DFT results

Formula & Case & Method & Remark & Result \\
\hline
free-standing (110) slab of monoclinic (P21/c) HfO₂ with 8 cation layers & 1-by-2 cell, both faces clean & one-shot HSE06 on r2SCAN+rVV10 orbitals and geometries & not checked against measurements & surface energy (mean of both faces) 1.51 J/m2; energy relative to the bulk monoclinic (P21/c) phase 446.1 meV per cation \\
free-standing (1̄11) slab of monoclinic (P21/c) ZrO₂ with 4 cation layers & clean surface & r2SCAN+rVV10 & not checked against measurements & surface energy (mean of both faces) 1.36 J/m2; energy relative to the bulk monoclinic (P21/c) phase 471.0 meV per cation; magnitude of the difference between its faces' vacuum levels 0.00 eV \\